hydroxylated m-ZrO2(-111) slab carrying 4.5 bridging OH per nm², reaction [C2H5O]* + MoCl5 → Cl* + [C2H5O]MoCl4 at a full inhibitor layer of ethanol (bound by EtOH + OH* → C2H5O* + H2O; 4.5 per nm²), 1.33 nm² cell, gas at 10 Pa
functional: transition-state theory on rev-vdW-DF2//r²SCAN+rVV10
remark: not checked against measurements; in the adsorbed product the ligand only bridges to the surface; with estimated vibrations
Arrhenius-form activation energy for release of the gaseous product from the surface at 400 °C: 1.09 eV
log10 k in s⁻¹ for the product desorption step at 400 °C: 11.1

amorphous-like RuO2 layer on Ru(0001) with 3.8 surface OH per nm² (modelling Ru's native oxide), reaction O-H* + RuCp2 → O-Ru(C5H5)* + CpH (RuCp2 = bis(cyclopentadienyl)ruthenium), 1.57 nm² cell, gas at 10 Pa
functional: transition-state theory on optB88-vdW//r²SCAN+rVV10
remark: not checked against measurements; its electronic state is in doubt; one patch of a glass that a learned potential made
Arrhenius-form activation energy for release of the gaseous product from the surface at 250 °C: 1.23 eV
log10 k in s⁻¹ for the product desorption step at 250 °C: 6.8

Si(100)-(2×1), with one H on each dimer atom, carrying the product of Si-H* + Ru(EtCp)(dmpd) → Si-Ru(EtCp)* + Hdmpd, reaction Ru(EtCp)* + H2 → RuH* + EtCpH, 1.18 nm² cell, gas at 10 Pa
functional: transition-state theory on optB88-vdW//r²SCAN+rVV10
remark: not checked against measurements; other bonds change too; the reference surface relaxed to a lower form
Arrhenius-form activation energy for release of the gaseous product from the surface at 250 °C: 2.25 eV
log10 k in s⁻¹ for the product desorption step at 250 °C: -2.7

OH-covered m-HfO2(-111) (terminal hydroxyls: 2.3 nm⁻², bridging hydroxyls: 2.3 nm⁻²), reaction O-H* + MoCl5 → O-MoCl4* + HCl (with that O pulled off the surface), 1.31 nm² cell, gas at 10 Pa
functional: transition-state theory on rev-vdW-DF2//r²SCAN+rVV10
remark: not checked against measurements; other bonds change too; with estimated vibrations
Arrhenius-form activation energy for release of the gaseous product from the surface at 250 °C: 0.31 eV
log10 k in s⁻¹ for the product desorption step at 250 °C: 12.2